| compound | symmetry | system | theory | remark | result |
|---|---|---|---|---|---|
| SrMg4AgZn2 | R-3m | Au substituting for Ag, 1 in 4 | r²SCAN | - | lattice constant a 4.657 Å; mean distance from the doped site to its 8 nearest neighbours 2.758 Å; change in volume per atom -0.066 % |
| Mg3Cd3S2Te4 | P1 | Bi substituting for Te (site 3 of 4), 1 in 12 | GGA-PBEsol | doubtful | substitution energy 2.06 eV |
| Sr4YSe5 | I4/m | Zr substituting for Sr, 1 in 16 | HSE | - | density of states within about 0.4 eV of the Fermi level 0.181 states/eV per atom |
| ScBiSe3 | Cm | - | r2SCAN+D3(BJ) | - | bulk modulus 36 GPa |
| hexagonal Co₃Ti₇ | P6₃mc | neutral Ti antisite on the Co site, supercell size: 40 atoms, chemical potential limit: Ti-rich | HSE | doubtful: it includes the strain energy of another functional's geometry | formation energy 1.02 eV |
| orthorhombic NiRu₂ | Cmcm | (001) surface plane, t_film = 6.3 Å | r²SCAN | - | density of states within about 0.2 eV of the Fermi level 1.227 states/eV per atom |
| orthorhombic In₂BaTe₄ | Cccm | - | r2SCANh | - | calculated widest gap near the Fermi level 1.801 eV; calculated gap between filled and empty levels 1.801 eV |
| cubic RuNb₃ | Pm-3n | Ta-for-Nb substitution, sublattice concentration 1/24 | PET-OMAD-S (machine-learned potential) | - | substitution energy -0.09 eV |
| Mn6FeCo5 | Immm | (001) surface, 11.9 Å film | vdW-DF-C09 | - | work function 4.67 eV |
| orthorhombic ZnCs₂Si | Cmcm | neutral Si vacancy defect, 32-atom host supercell, chemical potentials taken from the elemental phases | PET-OMat-S (machine-learned potential) | - | formation energy 1.29 eV |
| rhombohedral NiCoRhIr | R3m | (11-20) surface plane, t_film = 6.6 Å | r²SCAN | - | magnetic moment 0.99 μB per atom |
| clinopyroxene FeCaGe₂O₆ | - | - | r²SCAN | - | shortest distance between two atoms 1.718 Å |
| MnTaTi | - | (110)-oriented slab, approximately 11 Å thick, with Hf on the outermost Mn sites | LDA | - | work function 4.39 eV |
| La3TiAl2O9 | Cmmm | neutral Al vacancy, 30-atom cell, from the pure elements | r²SCAN | - | formation energy 6.20 eV |
| TaTi3V4Si4 | I4mm | - | r²SCAN | - | formation energy -0.71 eV per atom |
| tetragonal Cr₂B | I4/mcm | Cl-for-B substitution, sublattice concentration 1/8 | HSE | - | substitution energy 5.13 eV |